Computed values

We ran HSE06 on B substituting for C in trigonal Ag₃NaK₂C₆N₆ [P3̄1m] (sublattice concentration 1/12) and found that its unit-cell parameter a is 7.205 Å, its unit cell dimension c is 8.521 Å, its mean separation between the doped site and its nearest neighbour (NN) is 1.270 Å and its relative change in volume per atom is -1.008 %.

When the (100) surface of monoclinic Eu₂CN₂Cl₂ [C2/m] (14.2 Å slab) is calculated with HSE06, the magnetic moment per atom is 2.00 Bohr magnetons per atom.

When In substituting for Pd (11-fold site) in monoclinic GaPd₆Ca₂ [C2/m] (sublattice concentration 1/24) is calculated with PBEsol, the near-Fermi-level density of states (DOS, window half-width ≈ 0.4 eV) is 0.368 states/eV per atom.

We ran PBEsol on the (100) surface of WCrB2 [I41md] (7.5 Å film) and found that its near-Fermi-level density of states (DOS, window half-width ≈ 0.2 eV) is 0.631 states/eV per atom, its near-EF spin polarization is 0.02 % and its largest single-site spin moment (m_max) is 1.379 μB.

When the (110) surface of tetragonal Zn₂Pt₃V [P4/mmm] (7.8 Å slab) is calculated with r2SCAN, the WF is 4.84 eV.

We ran BLYP+D3 on the (010) surface of monoclinic Al₄InAs₃Sb₂ [Cm] (6.3 Å slab) and found that its CBM depth below vacuum is 4.30 eV.

When Mg8Sn2Se5STe4 [Pm] is calculated with PBEsol, the mean atomic volume is 23.3 Å³/atom.

When Ga substituting for Hg in rhombohedral ZnHgCd₂Te₄ [R3m] (sublattice concentration 1/4) is calculated with SCAN+rVV10 (remark: doubtful: it includes the strain energy of another functional's geometry), the substitutional energy is 0.38 eV.

We ran PBEsol+DMFT on the (112̄0) surface of rhombohedral Al₄Co₃ [R3m] (4.1 Å slab) and found that its long-time d-shell moment in the paramagnet (maximum over sites) is 1.144 μB, its maximum short-time (τ = 0) d-shell moment is 1.680 μB and its quasiparticle mass renormalization is 2.992.

When the (100) surface of tetragonal GaPtNb₆ [I4/mmm] (9.5 Å slab) is calculated with HSE12s, the theoretical electronic band gap is 0.00 eV.

When a neutral Ga-on-Al antisite (site 3 of 3) in In3Ga2Al3P8 [Pm] (32-atom cell) is calculated with HSE06, the theoretical largest spacing between adjacent energy levels near the Fermi level is 2.016 eV and the theoretical energy gap between occupied and unoccupied states is 2.016 eV.

We ran r2SCAN on the neutral Pt self-interstitial in tetragonal Sn₄PtIr₃La₂ [P4̄m2] (30-atom supercell) and found that its largest displacement magnitude among host-lattice atoms is 0.465 Å.

We ran HSE06 on the (100) surface of NaLiSeO4 [I-4] (13.2 Å film) and found that its valence band maximum below the vacuum level is 8.71 eV.

When tetragonal Zr₂HfC₃ [I4/mmm] is calculated with HSE06, the near-Fermi-level density of states (DOS, window half-width ≈ 0.2 eV) is 0.093 states/eV per atom.

We ran LDA on the (010) surface of monoclinic HfCu₂Tl₂Se₄ [C2/m] (7.7 Å slab) and found that its valence band maximum below the vacuum level is 5.28 eV.

We ran EV93 on ZnTaVO6 [Cm] (remark: doubtful) and found that its harmonic average of the effective mass of holes over crystal directions is 1.679 m_0.

When a neutral O interstitial in La2CuSi [R3m] (32-atom cell) is calculated with HISS, the near-Fermi-level density of states (DOS, window half-width ≈ 0.4 eV) is 0.514 states/eV per atom.

When a neutral W-on-Nb antisite defect (site 1 of 2) in tetragonal MoW₄Nb₃ [P4/mmm] (32-atom supercell) is calculated with HSE03, the near-Fermi-level density of states (DOS, window half-width ≈ 0.4 eV) is 0.435 states/eV per atom.

When the neutral N interstitial in tetragonal NpSbSe [P4/nmm] (24-atom supercell) is calculated with AM05+SOC, the near-Fermi-level density of states (DOS, window half-width ≈ 0.4 eV) is 1.694 states/eV per atom, the total spin moment ms of the cell is 25.85 μB, the largest single-site spin moment (m_max) is 3.332 μB and the maximum magnitude of the site-projected orbital moment is 3.288 μB.

When monoclinic Pd₃RuGe₄ [Pm] is calculated with vdW-DF-cx, the near-Fermi-level density of states (DOS, window half-width ≈ 0.4 eV) is 0.335 states/eV per atom.

We ran r2SCAN on the neutral Te self-interstitial in orthorhombic Cd₆Se₅Te [Pmm2] (relative to the pure elements, supercell of 24 atoms) and found that its defect formation enthalpy ΔHf is 2.05 eV.

When the (110) surface of tetragonal Mo₃W₅ [P4/mmm] (11.1 Å slab) is calculated with HSE12s (remark: doubtful: it includes the strain energy of another functional's geometry), the specific surface energy is 3.68 J m⁻².

When the (0001) surface of AgCu8 [R-3] (18.8 Å film) is calculated with r2SCAN, the mean nearest-neighbour (NN) spacing is 2.537 Å, the separation of the film's two opposite outermost atomic planes is 16.77 Å and the shortest interatomic distance d_min is 2.503 Å.

We ran r2SCAN on Ge substituting for Fe in cubic perovskite SrFeO3 [Pm-3m] (25% Ge) (remark: doubtful) and found that its near-EF spin polarization is 63.85 %.